{"formula": "Mn2GeBr6", "sg": "C2/m", "case": "sheet, 2 layers", "xc": "rVV10", "electron affinity [eV]": 4.57}
{"formula": "MgBaS₂", "case": "film with its surfaces parallel to the (001) planes, about 9 Å thick (on the ordered crystal's own axes), with Sr for the outermost Ba", "xc": "HISS", "electron affinity [eV]": 1.71}
{"formula": "rhombohedral NbPo₂H", "sg": "No. 160", "case": "isolated sheet, 1 layer", "xc": "HISS", "electron affinity [eV]": 3.10}
{"formula": "orthorhombic cesium lead bromide", "sg": "No. 63", "case": "(100)-oriented surface, 6.7 Å film", "xc": "DFT-PBEsol", "electron affinity [eV]": 2.81}
{"formula": "rhombohedral potassium azide", "sg": "No. 166", "case": "(112̄0)-oriented surface, 10.3 Å film", "xc": "DFT-HSE06", "electron affinity [eV]": 0.82}
{"formula": "monoclinic Cd₃PbS₄", "sg": "No. 8", "case": "(010)-oriented surface, 6.3 Å film", "xc": "DFT-HSE06", "electron affinity [eV]": 3.07}
{"formula": "cubic RhKCs₂Cl₆", "sg": "No. 225", "case": "(110)-oriented surface, 7.4 Å film", "xc": "SG4", "electron affinity [eV]": 3.41}
{"formula": "NaIBr2", "sg": "P63/mmc", "case": "(11-20) surface, 6.9 Å film", "xc": "DFT (LDA)", "electron affinity [eV]": 4.64}
{"formula": "trigonal Zn₂KRbP₂", "sg": "No. 164", "case": "(112̄0)-oriented surface, 4.0 Å film", "xc": "HSE12", "electron affinity [eV]": 1.41}
{"formula": "tetragonal RuCs₄O₄", "sg": "No. 87", "case": "(001)-oriented surface, 8.8 Å film", "xc": "r²SCAN+D3(BJ)-ATM", "remark": "not the ground state", "electron affinity [eV]": 1.63}
{"formula": "In8Te2Se3S3", "case": "sheet", "xc": "DFT-r2SCAN", "remark": "doubtful", "electron affinity [eV]": 4.15}
{"formula": "Mo₃S₅Te", "case": "Se atom occupying a S lattice site (site 3 of 5) in a sheet, 1 in 15", "xc": "HSEsol", "remark": "doubtful", "electron affinity [eV]": 3.60}
{"formula": "monoclinic ScYO₄", "sg": "No. 8", "case": "(010)-oriented surface, 3.5 Å film", "xc": "DFT-PBEsol", "electron affinity [eV]": 2.02}
{"formula": "monoclinic ordered GaP₀.₅As₀.₅", "sg": "No. 11", "case": "(010)-oriented surface, 13.7 Å film", "xc": "MS-B86bl", "electron affinity [eV]": 4.15}
{"formula": "rhombohedral PtSn₂S₆", "sg": "No. 148", "case": "isolated sheet, 1 layer", "xc": "r²SCAN+rVV10", "electron affinity [eV]": 4.59}
{"formula": "trigonal MoWSi₂C₄", "sg": "No. 156", "case": "(112̄0)-oriented surface, 7.7 Å film", "xc": "optB88-vdW", "electron affinity [eV]": 4.71}
{"formula": "monoclinic lanthanum niobate", "sg": "No. 13", "case": "(010)-oriented surface, 17.0 Å film", "xc": "HSEsol+SOC", "electron affinity [eV]": 2.92}
{"formula": "K2NaI3", "sg": "Immm", "case": "(100) surface, 7.2 Å film", "xc": "PBEsol+D3(BJ)", "electron affinity [eV]": 2.23}
{"formula": "CuLa₃O₆", "case": "film with its surfaces parallel to the (110) planes, about 10 Å thick (on the ordered crystal's own axes), with S for the outermost O", "xc": "OFR2", "electron affinity [eV]": 5.02}
{"formula": "monoclinic cadmium metastannate", "sg": "No. 11", "case": "(010)-oriented surface, 9.8 Å film", "xc": "DFT-HSE06", "electron affinity [eV]": 4.49}
{"formula": "trigonal PtLi₂Br₆", "sg": "No. 162", "case": "isolated sheet, 2 layers", "xc": "DFT (LDA)", "electron affinity [eV]": 5.30}
{"formula": "monoclinic KCsO", "sg": "No. 12", "case": "(001)-oriented surface, 20.3 Å film", "xc": "DFT-r2SCAN", "electron affinity [eV]": 0.84}
{"formula": "rhombohedral Pb₃Mg₂S₃Se₂", "sg": "No. 160", "case": "(112̄0)-oriented surface, 8.1 Å film", "xc": "DFT-HSE06", "remark": "doubtful: the cells may differ in a second way, such as a distortion that only some of them made, so their differences needn't come from the stated change", "electron affinity [eV]": 2.97}
{"formula": "tetragonal ordered Hg₀.₈Zn₀.₂S", "sg": "No. 119", "case": "(100)-oriented surface, 4.1 Å film", "xc": "DFT (LDA)", "electron affinity [eV]": 4.09}
{"formula": "SrI2", "sg": "Pbca", "case": "(010) surface, 22.7 Å film", "xc": "TM", "electron affinity [eV]": 2.74}
{"formula": "hexagonal lanthanum bromide", "case": "(0001)-oriented surface, 6.7 Å film", "xc": "sX-LDA", "electron affinity [eV]": 3.36}
{"formula": "GeI2", "sg": "P-3m1", "case": "sheet, 4 layers", "xc": "HSE12s", "electron affinity [eV]": 3.62}
{"formula": "monoclinic Ga₃PAs₂", "sg": "No. 9", "case": "(010)-oriented surface, 11.8 Å film", "xc": "PBEsol+D3(BJ)", "electron affinity [eV]": 4.15}
{"formula": "rhombohedral B₄P₂AsSb", "sg": "No. 160", "case": "(112̄0)-oriented surface, 6.7 Å film", "xc": "HISS", "electron affinity [eV]": 4.48}
{"formula": "monoclinic AgScF₄", "sg": "No. 14", "case": "(010)-oriented surface, 10.3 Å film", "xc": "HISS", "electron affinity [eV]": 3.28}
{"formula": "monoclinic HfLa₂CaO₆", "sg": "No. 14", "case": "(010)-oriented surface, 6.0 Å film", "xc": "DFT-r2SCAN", "electron affinity [eV]": 1.76}
{"formula": "Zn₂MgO₃", "case": "film with its surfaces parallel to the (101̄0) planes, about 10 Å thick ({211} on the underlying cubic axes)", "xc": "DFT-r2SCAN", "electron affinity [eV]": 5.12}